DFT results

Q: What does DFT-r2SCAN give for NbMoCo10 (space group P312) (at a pressure of 1.5 GPa)?
A: The calculated band gap is 0.00 eV.

Task: estimate the DFT-r2SCAN result for FeRh4In5 (space group P4/mmm).
Answer: calculated band gap 0.00 eV

Q: What does DSH give for C6H12N2PdS4 (space group P-1)?
A: The calculated band gap is 4.90 eV.

Task: estimate the DFT-HSE06 result for fluorite-type SnO2.
Answer: calculated band gap 1.80 eV
Experiment gives SnO2 (P42/mnm) a band gap of 3.6 eV (bulk).

Task: estimate the HSE06+D3 result for Al2TeS4 (space group C2/m) (strained +1.5% in shear between [010] and [100]).
Answer: calculated band gap 2.48 eV

Task: estimate the vdW-DF-cx result for Ti2Rh2In (space group P4/mbm) (on the lattice of Ti2Co2In).
Answer: calculated band gap 0.00 eV

Q: What does M08-SO give for BaFeSeO6 (space group P312)?
A: The calculated band gap is 6.04 eV.

Task: estimate the GW (G0W0@r2SCAN) result for K2NaGeOF5 (space group I4mm) (+2.25% biaxial strain in the (110) plane, other dimensions held).
Answer: calculated band gap 7.15 eV

Q: What does HISS give for TaTiSi (space group P4/nmm)?
A: The calculated band gap is 0.00 eV.

Task: estimate the HSEsol result for Ti6Sn2As (space group P-62m).
Answer: calculated band gap 0.00 eV

Q: What does DFT-HSE06 give for Mg3HgSSe3 (space group Pm)?
A: The calculated band gap is 2.26 eV.

Q: What does LDA+U give for NpOI (space group P4/nmm)?
A: The calculated band gap is 1.12 eV.

Q: What does revTPSS give for GeIn2Te4 (space group I-4)?
A: The calculated band gap is 0.69 eV.

Q: What does DFT-HSE06 give for LaRhSiP (space group P4/nmm)?
A: The calculated band gap is 0.00 eV.

Task: estimate the DFT-HSE06 result for A15 V3Si (space group Pm-3n).
Answer: calculated band gap 0.00 eV
When it is measured, the band gap is 0 eV (a metal, no gap).

Task: estimate the DFT-HSE06 result for SrTiV2O8 (space group P-3m1) (+3.6% biaxial strain in the (11-20) plane, other dimensions held).
Answer: calculated band gap 3.71 eV